Calculated properties

MACE-MPA-0 (machine-learned potential) run on 2H-ScCuO2 (space group P63/mmc, #194), (11-20) slab, 4.8 Å slab finished: surface energy = 1.12 J/m^2
DFT-PBEsol run on hexagonal ZnSe, (10-10) slab, 13.8 Å slab finished: VBM depth below vacuum = 5.64 eV [expt.: ZnSe (phase not stated): ionisation energy = 6.82 eV (photothreshold)]
Stillinger-Weber (force field) run on Zn4Te3Se (space group P-43m) finished: isotropic shear modulus μ (Hill approximation) = 25.77 GPa, Young's modulus (Voigt–Reuss–Hill average) = 68.21 GPa, frequency of the highest optical mode at Γ in the computed cell = 301.7 1/cm, mixing enthalpy with respect to F-43m ZnTe and F-43m ZnSe = 10.24 meV/atom
HSE06@PBE run on WMoO6 (space group Pmn21), sheet, 2 layers finished: electron affinity = 6.53 eV